DFT results

When an O atom (bonded to 2 Ga and 1 Zn at 1.82 to 1.98 Å) in InGaZnO4 (amorphous, low density, 5.24 g/cm³) (defect-free, quenched sample 3) is calculated with r²SCAN with semicore states (remark: such values missed their lab check; a learned potential made the glass), the electric quadrupole coupling constant C_Q of the O-17 nucleus is 4.71 MHz.